Computed values

We ran HSE06 on r²SCAN geometries on an O atom (bonded to 2 Ga and 1 Zn; 3.25 Å from the defect) at interstitial H (charge -1; as a hydroxyl; nearest metals In at 2.6 Å, In at 2.6 Å, In at 3.2 Å, Ga at 3.3 Å and Zn at 3.7 Å) in a-In–Ga–Zn–O with cation ratio In:Ga:Zn = 3:1:1 (remark: such values missed their lab check; a learned potential made the glass; metals trap two of the electrons, and in HSE06 such forms are almost never as stable as charge +1) and found that its ¹⁷O quadrupole coupling constant (C_Q) is 4.87 MHz.

We ran HSE06 on r²SCAN geometries on an O atom (bonded to 1 In and 2 Ga at 1.83 to 2.14 Å) in melt-quenched amorphous InGaZnO$_{4}$ (quench rate 270 K/ps) (defect-free quenched configuration #5) (remark: such values missed their lab check; a learned potential made the glass) and found that its ¹⁷O quadrupole coupling constant (C_Q) is 6.74 MHz.

We ran HSE06 on r²SCAN geometries on an O atom (bonded to 1 Ga and 2 Zn; 1.67 Å from the defect) at interstitial H (charge -1; as a hydroxyl; nearest metals Ga at 2.4 Å, Ga at 2.5 Å, In at 2.6 Å, Zn at 3.0 Å and In at 3.1 Å) in amorphous In-Ga-Zn oxide (In:Ga:Zn = 5:1:3) (remark: such values missed their lab check; a learned potential made the glass; it may ionize in a larger cell; metals trap two of the electrons, and in HSE06 such forms are almost never as stable as charge +1; includes a lasting rearrangement of the glass) and found that its ¹⁷O quadrupole coupling constant (C_Q) is -3.16 MHz.

When an O atom (bonded to 4 In; 3.44 Å from the defect) at an O vacancy holding two H (charge 0; as two H on metals; the missing O was bonded to 3 In and 1 Ga; nearest metals In at 2.2 Å, In at 2.2 Å, In at 2.2 Å, Ga at 2.3 Å and In at 3.1 Å) in amorphous In-Ga-Zn oxide (In:Ga:Zn = 4:1:1) is calculated with LAK on r²SCAN geometries (remark: such values missed their lab check; a learned potential made the glass), the ¹⁷O quadrupole coupling constant (C_Q) is 2.48 MHz.

We ran r²SCAN on an O atom (bonded to 3 Ga; 2.86 Å from the defect) at interstitial H (charge -1; as H on metal; nearest metals Ga at 1.5 Å, Ga at 2.9 Å, Ga at 2.9 Å, Ga at 3.0 Å and Ga at 3.0 Å) in Ga$_{2}$O$_{3}$ in the amorphous phase (remark: such values missed their lab check; a learned potential made the glass; usually not the lowest form at this charge; includes a lasting rearrangement of the glass) and found that its ¹⁷O quadrupole coupling constant (C_Q) is 3.75 MHz and its quadrupole asymmetry parameter η is 0.55.

When an O atom (bonded to 1 In and 2 Ga at 1.80 to 2.17 Å) (the lower in coupling of 2 such) in amorphous In-Ga-Zn oxide (In:Ga:Zn = 2:2:1) (defect-free, quenched sample 3) is calculated with r²SCAN (remark: such values missed their lab check; a learned potential made the glass; the sign means little, as η is near 1), the ¹⁷O quadrupole coupling constant (C_Q) is -4.28 MHz and the quadrupole asymmetry parameter η is 0.98.

We ran LAK on r²SCAN geometries on an O atom (bonded to 1 In and 2 Ga at 1.81 to 2.19 Å) in amorphous In-Ga-O with In:Ga = 1:1 (defect-free quenched configuration #3) (remark: such values missed their lab check; a learned potential made the glass) and found that its ¹⁷O quadrupole coupling constant (C_Q) is 4.82 MHz.

When an O atom (bonded to 1 In and 2 Ga at 1.83 to 2.13 Å) in a-In–Ga–Zn–O with cation ratio In:Ga:Zn = 2:1:1 (defect-free quenched configuration #6) is calculated with LAK on r²SCAN geometries (remark: such values missed their lab check; a learned potential made the glass), the ¹⁷O quadrupole coupling constant (C_Q) is 4.84 MHz.

We ran LAK on r²SCAN geometries on an O atom (bonded to 1 In, 2 Ga and 1 Zn; to 1 In, 1 Ga and 1 Zn without the defect; 3.87 Å from the defect) at interstitial H (charge -1; as a hydroxyl; nearest metals Ga at 2.3 Å, Zn at 2.6 Å, Ga at 2.7 Å, Zn at 2.9 Å and Zn at 3.3 Å) in a-In–Ga–Zn–O with cation ratio In:Ga:Zn = 1:3:2 (remark: such values missed their lab check; a learned potential made the glass; metals trap two of the electrons, and in HSE06 such forms are almost never as stable as charge +1) and found that its ¹⁷O quadrupole coupling constant (C_Q) is 2.46 MHz.

When an O atom (bonded to 1 In and 3 Zn; 3.17 Å from the defect) at an O vacancy holding one H (charge +1; as H on metal; the missing O was bonded to 1 In, 1 Ga and 1 Zn; nearest metals In at 1.8 Å, Zn at 2.5 Å, Ga at 2.6 Å, In at 3.2 Å and Zn at 3.4 Å) in a-In–Ga–Zn–O with cation ratio In:Ga:Zn = 1:1:4 is calculated with LAK on r²SCAN geometries (remark: such values missed their lab check; a learned potential made the glass), the ¹⁷O quadrupole coupling constant (C_Q) is 0.48 MHz.

When an O atom (bonded to 3 Ga; 3.25 Å from the defect) at an O vacancy (charge 0; the missing O was bonded to 1 In and 2 Ga; nearest metals Ga at 1.6 Å, Ga at 1.7 Å, In at 2.2 Å, In at 3.3 Å and Ga at 3.5 Å) in amorphous In-Ga-O with In:Ga = 1:2 is calculated with LAK on r²SCAN geometries (remark: such values missed their lab check; a learned potential made the glass), the ¹⁷O quadrupole coupling constant (C_Q) is 5.93 MHz.

When an O atom (bonded to 2 In, 1 Ga and 1 Zn; 2.44 Å from the defect) at interstitial H (charge -1; as H on metal; nearest metals Zn at 1.8 Å, In at 2.0 Å, In at 2.1 Å, Zn at 3.2 Å and In at 3.3 Å) in a-In–Ga–Zn–O with cation ratio In:Ga:Zn = 10:1:1 is calculated with r²SCAN (remark: such values missed their lab check; a learned potential made the glass; usually not the lowest form at this charge; the sign means little, as η is near 1), the ¹⁷O quadrupole coupling constant (C_Q) is -2.27 MHz and the quadrupole asymmetry parameter η is 0.90.

We ran HSE06 on r²SCAN geometries on an O atom (of a hydroxyl; neighbours Zn at 1.96 Å (which has 3 O), Zn at 1.96 Å (4 O), In at 2.44 Å (6 O); H at 0.997 Å; 1.0 Å from the defect) at an O vacancy holding two H (charge +2; as one H on metal and a hydroxyl; the missing O was bonded to 1 In and 3 Zn; nearest metals Zn at 2.0 Å, Zn at 2.0 Å, In at 2.1 Å, Zn at 2.4 Å and Zn at 3.6 Å) in amorphous In-Ga-Zn oxide (In:Ga:Zn = 1:1:2) (remark: such values missed their lab check; a learned potential made the glass) and found that its ¹⁷O quadrupole coupling constant (C_Q) is -4.08 MHz and its quadrupole asymmetry parameter η is 0.12.

We ran LAK on r²SCAN geometries on an O atom (of a hydroxyl; neighbours Ga at 1.95 Å (which has 3 O), In at 2.14 Å (6 O); H at 1.008 Å; 1.01 Å from the defect) at interstitial H (charge -1; as a hydroxyl; nearest metals Ga at 2.4 Å, In at 2.5 Å, Ga at 2.8 Å, Ga at 2.9 Å and In at 3.0 Å) in a-In–Ga–Zn–O with cation ratio In:Ga:Zn = 1:2:1 (remark: such values missed their lab check; a learned potential made the glass; it may ionize in a larger cell; metals trap two of the electrons, and in HSE06 such forms are almost never as stable as charge +1; includes a lasting rearrangement of the glass) and found that its ¹⁷O quadrupole coupling constant (C_Q) is 3.64 MHz and its quadrupole asymmetry parameter η is 0.77.

We ran r²SCAN with semicore states on an O atom (bonded to 3 Ga at 1.85 to 1.89 Å) in amorphous In-Ga-Zn oxide (In:Ga:Zn = 1:4:1) (defect-free, quenched sample 1) (remark: such values missed their lab check; a learned potential made the glass) and found that its ¹⁷O quadrupole coupling constant (C_Q) is 4.95 MHz.

When an O atom (bonded to 2 In and 1 Zn at 1.93 to 2.13 Å) in a-In–Ga–Zn–O with cation ratio In:Ga:Zn = 3:1:2 (defect-free quenched configuration #3) is calculated with LAK on r²SCAN geometries (remark: such values missed their lab check; a learned potential made the glass), the ¹⁷O quadrupole coupling constant (C_Q) is 5.02 MHz.

We ran r²SCAN on an O atom (bonded to 3 In; 3.11 Å from the defect) at interstitial H (charge -1; as H on metal; nearest metals In at 1.9 Å, In at 2.1 Å, In at 3.6 Å, In at 3.7 Å and In at 3.8 Å) in amorphous In-Zn oxide (In:Zn = 2:1) (remark: such values missed their lab check; a learned potential made the glass; usually not the lowest form at this charge) and found that its ¹⁷O quadrupole coupling constant (C_Q) is 4.68 MHz and its quadrupole asymmetry parameter η is 0.81.

When an O atom (bonded to 2 In, 1 Ga and 1 Zn; 3.99 Å from the defect) at interstitial H (charge +1; as a hydroxyl; nearest metals Zn at 2.5 Å, In at 2.6 Å, Ga at 2.6 Å, In at 3.3 Å and Ga at 3.4 Å) in a-In–Ga–Zn–O with cation ratio In:Ga:Zn = 4:2:3 is calculated with HSE06 on r²SCAN geometries (remark: such values missed their lab check; a learned potential made the glass; includes a lasting rearrangement of the glass), the ¹⁷O quadrupole coupling constant (C_Q) is 2.90 MHz.

We ran LAK on r²SCAN geometries on an O atom (bonded to 2 In and 1 Ga; 3.22 Å from the defect) at interstitial H (charge -1; as a hydroxyl; nearest metals In at 2.6 Å, In at 2.7 Å, In at 2.9 Å, In at 2.9 Å and Ga at 3.2 Å) in amorphous In-Ga-Zn oxide (In:Ga:Zn = 3:2:1) (remark: such values missed their lab check; a learned potential made the glass; it may ionize in a larger cell; metals trap two of the electrons, and in HSE06 such forms are almost never as stable as charge +1) and found that its ¹⁷O quadrupole coupling constant (C_Q) is 5.35 MHz.

When an O atom (bonded to 3 In; to 2 In and 1 Zn without the defect; 1.68 Å from the defect) at an O vacancy (charge +2; the missing O was bonded to 4 In; nearest metals In at 2.1 Å, In at 2.3 Å, In at 2.3 Å, In at 2.6 Å and Zn at 3.0 Å) in amorphous In-Zn oxide (In:Zn = 1:1) is calculated with LAK on r²SCAN geometries (remark: such values missed their lab check; a learned potential made the glass), the ¹⁷O quadrupole coupling constant (C_Q) is -3.82 MHz.

When an O atom (neighbours In at 2.01 Å (which has 5 O), In at 2.06 Å (5 O), In at 2.12 Å (6 O); 2.94 Å from the defect) at an O vacancy (charge +2; the missing O was bonded to 4 In; nearest metals In at 2.5 Å, In at 2.6 Å, In at 2.6 Å, In at 2.8 Å and In at 3.3 Å) in amorphous In2O3 is calculated with HSE06 on r²SCAN geometries (remark: such values missed their lab check; a learned potential made the glass; the sign means little, as η is near 1), the ¹⁷O quadrupole coupling constant (C_Q) is 4.98 MHz and the quadrupole asymmetry parameter η is 1.

When an O atom (bonded to 3 Zn; 3.04 Å from the defect) at an O vacancy (charge +2; the missing O was bonded to 2 Ga and 2 Zn; nearest metals Zn at 2.4 Å, Ga at 2.4 Å, Zn at 2.5 Å, Ga at 3.0 Å and Zn at 3.1 Å) in a-In–Ga–Zn–O with cation ratio In:Ga:Zn = 1:3:6 is calculated with LAK on r²SCAN geometries (remark: such values missed their lab check; a learned potential made the glass), the ¹⁷O quadrupole coupling constant (C_Q) is 4.66 MHz.

When an O atom (bonded to 1 In and 3 Zn at 1.93 to 2.11 Å) in amorphous In-Zn oxide (In:Zn = 1:3) (defect-free, quenched sample 2) is calculated with r²SCAN (remark: such values missed their lab check; a learned potential made the glass; the sign means little, as η is near 1), the ¹⁷O quadrupole coupling constant (C_Q) is 2.42 MHz and the quadrupole asymmetry parameter η is 0.92.

When an O atom (bonded to 1 In, 1 Ga and 3 Zn at 1.86 to 2.49 Å) in amorphous In-Ga-Zn oxide (In:Ga:Zn = 2:1:2) (defect-free, quenched sample 4) is calculated with r²SCAN with semicore states (remark: such values missed their lab check; a learned potential made the glass; the sign means little, as η is near 1), the ¹⁷O quadrupole coupling constant (C_Q) is -1.68 MHz.